| formula | space group | system | theory | remark | axial hyperfine parameter b for ¹⁸³W (with A∥ = a + 2b) [MHz] |
|---|---|---|---|---|---|
| monoclinic hafnium(IV) oxide | P2_1/c | defect pair of Hf-site La and Hf-site W (La(Hf)–W(Hf)), charge -2, spin 3/2, about C1 symmetry, nucleus: W with 6 O at 2.03 to 2.20 Å, part of the defect and with the most spin | DD-PBE0 on HSE06 geometries | transition-metal guests' couplings missed their lab check; the orbital term is left out, and may be large; the isotropic part lacks core polarization | 1.98 |
| hafnium zirconate (HfZrO4) | Pc | defect pair of Hf-site W and an O vacancy (W(Hf)–V(O)), polar orthorhombic phase, Hf and Zr in alternate (001) planes, charge -1, spin 1/2, on the O site with 1 Hf and 2 Zr at a mean 2.11 Å, about C1 symmetry, nucleus: W with 5 O at 2.02 to 2.28 Å and 1 Zr at 2.81 Å, part of the defect and with the most spin | HSE06 hybrid DFT | transition-metal guests' couplings missed their lab check; this charge is never the stable one; the ground state is unsure; the orbital term is left out, and may be large; the isotropic part lacks core polarization; in a test radical the isotropic part was over 25% off the all-electron value | -21.5 |